DFT results

Within LAK on r²SCAN geometries, a Ga atom (bonded to 5 O; 3.93 Å from the defect) at an O vacancy (charge +2; the missing O was bonded to 2 Ga and 1 Zn; nearest metals Ga at 2.0 Å, Ga at 2.1 Å, Zn at 2.5 Å, Ga at 3.6 Å and Zn at 3.7 Å) in amorphous ternary oxide containing gallium and zinc in a mole ratio of 5 to 1 (remark: such values missed their lab check; a learned potential made the glass) is found to have a ⁷¹Ga quadrupole coupling constant (C_Q) of 13.8 MHz.
A Ga atom (bonded to 5 O at 1.90 to 1.96 Å) in amorphous ternary oxide containing indium and gallium in a mole ratio of 1 to 5 (quenched, defect-free, sample ID 8) was studied in r²SCAN with semicore states (remark: such values missed their lab check; a learned potential made the glass), where its ⁷¹Ga quadrupole coupling constant (C_Q) equals 15.7 MHz.